Computed values

low-density amorphous structure of InGaZnO₄ at 4.75 grams per cubic centimetre, O atom (neighbours Zn at 1.94 Å (which has 4 O), Zn at 1.95 Å (4 O), Zn at 2.04 Å (4 O), In at 2.23 Å (3 O); 3.5 Å from the defect) at an O vacancy holding one H (charge -1; as H on metal; the missing O was bonded to 1 In, 1 Ga and 1 Zn; nearest metals In at 1.7 Å, Zn at 1.8 Å, Ga at 2.3 Å, In at 3.7 Å and In at 4.2 Å) by r2SCAN ΔSCF (remark: not checked against measurements; a learned potential made the glass; metals trap two of the electrons, and in HSE06 such forms are almost never as stable as charge +1; without the cell's charged background, about 0.2 eV higher per unit of positive charge) → core-level O 1s binding-energy shift (relative to its element's mean in the defect-free film) -0.28 eV